Compound	Space group	System	Method	Remark	Result
CaLa3Se4	Pm-3m	neutral Ca-on-Se antisite (next to 6 La), 32-atom cell	HSE06	-	density of electronic states g(E) within roughly 0.4 eV on either side of the Fermi level 0.372 states/eV per atom
RuTa3W2	P4/mmm	Fe_W defect, 1 in 8	r²SCAN	-	a-axis lattice constant 3.187 angstrom; c-axis lattice parameter 9.629 angstrom; ⟨d⟩ from the doped site to its 8 NNs 2.750 angstrom; ΔV/V (per-atom volumes) -1.059 %
LaPtAs	P63/mmc	Zn substituting for As, 1 in 12	HISS	-	density of electronic states g(E) within roughly 0.4 eV on either side of the Fermi level 0.217 states/eV per atom
Rh5RuY6	Cmmm	Ru_Y^0 defect (next to 6 Rh and 2 Ru), 36-atom cell, from the pure elements	HSE06	doubtful: it includes the strain energy of another functional's geometry	formation energy E_f 3.84 eV
Y3Au2Ga	P4/mmm	-	GGA-PBEsol	-	B0 87 GPa
AlGaLiTi	Pmm2	-	HSE06	-	density of electronic states g(E) within roughly 0.4 eV on either side of the Fermi level 0.266 states/eV per atom
Sc5SnTe5(100) slab	C2/m	12.2 Å film	WC	-	WF 3.69 eV
Ba5CaMg4(101) slab	P4/mmm	12.7 Å film	HSE06	doubtful	density of electronic states g(E) within roughly 0.2 eV on either side of the Fermi level 0.948 states/eV per atom
CdI2-type Se2Sn	-	Li_Sn defect, 1 in 9	SCAN	doubtful: it includes the strain energy of another functional's geometry	energy of substitution 1.73 eV
Ag4Au3	Immm	-	HSE06	-	density of electronic states g(E) within roughly 0.2 eV on either side of the Fermi level 0.206 states/eV per atom
Ga3Al2N2P3	Cm	(010) surface, 3.6 Å film	GGA-PBEsol	-	CBM depth below vacuum 3.58 eV
AsB3PSb	Cm	-	MACE-MPA-0 (machine-learned potential)	-	B0 144 GPa
Al3La3RhSn2	P31m	Sb_Sn defect, 1 in 6	r²SCAN	-	density of electronic states g(E) within roughly 0.4 eV on either side of the Fermi level 0.452 states/eV per atom
Au2Cu	I4/mmm	-	HSEsol	-	density of electronic states g(E) within roughly 0.4 eV on either side of the Fermi level 0.231 states/eV per atom
FI2La	-	Ba_La defect in a sheet, 1 in 9	GGA-PBEsol	-	WF 6.47 eV
Ir2Pt	Cmcm	-	MS1	-	density of electronic states g(E) within roughly 0.4 eV on either side of the Fermi level 1.147 states/eV per atom
C3TaTi2	P-3m1	B_C defect (next to 3 Ta and 3 Ti), 1 in 12	PET-OMAD-S (machine-learned potential)	-	energy of substitution 0.75 eV
Al3IrTi2	P63/mmc	V_Ti^0 defect, 36-atom cell, from the pure elements	LDA	doubtful: it includes the strain energy of another functional's geometry	formation energy E_f 2.68 eV
GaAlSb2	I-42d	-	BLYP	doubtful: it includes the strain energy of another functional's geometry	formation energy per atom -0.28 eV/atom
Au2In6Pd(001) slab	Immm	6.9 Å film	GGA-PBEsol	-	density of electronic states g(E) within roughly 0.2 eV on either side of the Fermi level 0.475 states/eV per atom
KNa2P	Pmmn	-	PBEsol+D3(BJ)	doubtful: it includes the strain energy of another functional's geometry	formation energy per atom -0.35 eV/atom
CoIr2Zn(110) slab	P4mm	5.7 Å film	HSEsol	-	density of electronic states g(E) within roughly 0.2 eV on either side of the Fermi level 0.339 states/eV per atom; spin polarization near the Fermi level 22.68 %; maximum atom-resolved spin moment 2.079 Bohr magnetons
AsCaHZn(11-20) slab	R-3m	6.1 Å film	HSE06	-	calculated minimum direct band gap 1.902 eV
Ga4Ni3RhY2	C222	Pb_Ga defect (site 1 of 3), 1 in 12	HSE06	-	density of electronic states g(E) within roughly 0.4 eV on either side of the Fermi level 0.443 states/eV per atom
TiCr2Te2S4	Cm	-	r2SCAN+rVV10	doubtful: it includes the strain energy of another functional's geometry	formation energy per atom -0.90 eV/atom
Al6As2PSb3	Cm	-	r²SCAN	-	electron band mass 0.34 m_e
GeMn2Ta	P4/mmm	-	GGA-PBEsol	-	B0 238 GPa
AuCa2Sr	P4/mmm	V_Sr^0 defect, 32-atom cell	LDA	-	density of electronic states g(E) within roughly 0.4 eV on either side of the Fermi level 0.936 states/eV per atom
Nb2SnTe6	C2/m	-	rVV10	-	atomic volume 30.0 Å^3/atom
ScSe5	Cmcm	Bi_Se defect (3-fold site), 1 in 30	LDA	doubtful	density of electronic states g(E) within roughly 0.4 eV on either side of the Fermi level 0.222 states/eV per atom
Ca2IrPt3Si4	C222	-	GGA-PBEsol	-	density of electronic states g(E) within roughly 0.4 eV on either side of the Fermi level 0.351 states/eV per atom
Ba3Cu2Si4	C2/m	-	GGA-PBEsol	-	B0 57 GPa